## trigonal Ge2Ti2Te5 (P-3m1)
rev-vdW-DF2 results
a-axis lattice constant: 3.810 Å
lattice parameter c: 18.53 Å

## rhombohedral ordered MgGe0.5Si0.5O3 (R3), Al replacing Si, site fraction 1/4
PBE results
a-axis lattice constant: 4.923 Å
lattice parameter c: 13.81 Å
mean dopant–neighbour distance over the 6 closest atoms: 1.925 Å
ΔV/V (per-atom volumes): 1.172 %

## monoclinic Sn5CdS6 (Pm)
r²SCAN+rVV10 results
a-axis lattice constant: 5.956 Å
cell parameter along the b axis: 3.999 Å
lattice parameter c: 12.08 Å

## rock-salt PbTe (Fm-3m), In substituting for Pb, 1 in 16
PBE results
a-axis lattice constant: 6.540 Å
mean dopant–neighbour distance over the 6 closest atoms: 3.223 Å
ΔV/V (per-atom volumes): -0.644 %

## Sr4As2O, (100) film, about 7 Å thick (on the ordered crystal's own axes)
PBE results
a-axis lattice constant: 4.872 Å
cell parameter along the b axis: 16.44 Å
mean nearest-neighbour distance: 2.753 Å
distance between the outermost atomic planes: 5.355 Å

## hexagonal ZnPbS2 (P6_3mc), Ag replacing Pb, site fraction 1/8
rev-vdW-DF2 results
a-axis lattice constant: 3.883 Å
lattice parameter c: 14.66 Å
mean dopant–neighbour distance over the 3 closest atoms: 2.414 Å
ΔV/V (per-atom volumes): -0.663 %

## rhombohedral SnMgAs2 (R3m), Te replacing As (next to 3 Mg and 1 Sn), site fraction 1/14
PBEsol results
a-axis lattice constant: 4.330 Å
lattice parameter c: 20.81 Å
mean dopant–neighbour distance over the 4 closest atoms: 2.780 Å
ΔV/V (per-atom volumes): 2.290 %

## Sr2Ag2AsPb (P-6m2)
PBE results
a-axis lattice constant: 4.708 Å
lattice parameter c: 8.969 Å
D_calc: 6.491 g/cm3
mean nearest-neighbour distance: 2.952 Å
minimum interatomic distance: 2.718 Å

## HgMg2SeTe2 (Imm2)
PBEsol results
a-axis lattice constant: 4.489 Å
cell parameter along the b axis: 4.501 Å
lattice parameter c: 18.71 Å
D_calc: 5.125 g/cm3
mean nearest-neighbour distance: 2.703 Å
minimum interatomic distance: 2.597 Å

## monoclinic ordered HfS0.25Se1.5Te0.25 (Pm), Cl replacing Se (site 4 of 6), site fraction 1/12
PBE+D3(BJ) results
a-axis lattice constant: 6.412 Å
cell parameter along the b axis: 3.692 Å
lattice parameter c: 12.34 Å
mean dopant–neighbour distance over the 3 closest atoms: 2.671 Å
ΔV/V (per-atom volumes): -0.824 %

## trigonal Ga2InP2Sb (P3m1), Mg replacing In, site fraction 1/4
PBE results
a-axis lattice constant: 4.063 Å
lattice parameter c: 10.51 Å
mean dopant–neighbour distance over the 4 closest atoms: 2.650 Å
ΔV/V (per-atom volumes): -2.340 %

## HfSeTe, atomically thin sheet, biaxial strain ε∥ = +4.8%
PBE results
a-axis lattice constant: 4.054 Å
distance between the outermost atomic planes: 3.160 Å

## orthorhombic Nb3B4 (Immm), Cr replacing Nb (12-fold site), doped with 6.67% chromium and biaxially strained by -2% in the (001) plane
PBE results
a-axis lattice constant: 3.085 Å
cell parameter along the b axis: 3.241 Å
lattice parameter c: 14.18 Å
mean dopant–neighbour distance over the 12 closest atoms: 2.402 Å
ΔV/V (per-atom volumes): -0.578 %

## alpha-Si3N4 (P31c), Ga substituting for Si (site 2 of 2), 1 in 12
PBE results
a-axis lattice constant: 7.903 Å
lattice parameter c: 5.664 Å
mean dopant–neighbour distance over the 4 closest atoms: 1.892 Å
ΔV/V (per-atom volumes): 2.425 %

## C40 TaSi2 (P6222)
LDA results
a-axis lattice constant: 4.738 Å
lattice parameter c: 6.517 Å
D_calc: 9.322 g/cm3
mean nearest-neighbour distance: 2.552 Å
minimum interatomic distance: 2.536 Å
experimental value: a = 4.773, c = 6.552 Å (CrSi2 type), density = 9.14 g/cm³ (given as specific gravity)

## rhombohedral TiSSe (R3m)
PBE+D3(BJ) results
a-axis lattice constant: 3.376 Å
lattice parameter c: 17.95 Å
D_calc: 4.470 g/cm3
mean nearest-neighbour distance: 2.470 Å
average spacing between neighboring layers: 5.983 Å